Task: estimate the GGA-PBEsol result for the band of the bend of OH bonded to Hf and Si (one mode per cell) at the reacting site before the step O-HfCl3* + O → O-HfOCl2* + Cl (earlier: HfCl4 binds at O-H and loses Cl as HCl) on α-cristobalite SiO2(101) surface with 4.9 single silanol groups per nm² (in-plane cell area of 1.6 nm²) (remark: not checked against measurements; rough, from few k-points).
Answer: in-plane IR intensity per cell (x + y) 120 km/mol

Q: What does GGA-PBEsol give for the band of the Si-H stretch of SiH bonded to three Si (one mode per cell) at the reacting site after the step Si2H6(g) → Si2H5* + H* (at two neighbouring top atoms (bare Si and bare Si)) on otherwise H-covered Si(111) (1.2 nm² cell) (remark: not checked against measurements; the product may have lower forms; rough, from few k-points)?
A: The in-plane IR intensity per cell (x + y) is 1.3 km/mol.